{"formula": "W2Se3S", "sg": "Cm", "case": "+3% biaxial strain in the (100) plane, other dimensions held", "xc": "PET-OMat-S+D3(BJ) (machine-learned potential)", "energy relative to the unstrained cell [meV/atom]": 24.93, "mean in-plane stress, positive in tension [GPa]": 6.475}